DFT results

Within PBEsol, NiI2 (Pnma) is found to have a bandwidth W of the frontier d manifold of 1.14 eV, a magnitude of the largest tight-binding hopping matrix element of the frontier d bands of 0.171 eV, a number of dimensions spanned by the strong hopping paths of 2 and an on-site energy spread within the frontier d manifold of 0.01 eV.

FeF2 (ferrous fluoride) (P-3m1, trigonal) was studied in PBEsol, where its bandwidth W of the frontier d manifold equals 1.55 eV, its magnitude of the largest tight-binding hopping matrix element of the frontier d bands equals 0.132 eV and its on-site energy spread within the frontier d manifold equals 0.80 eV.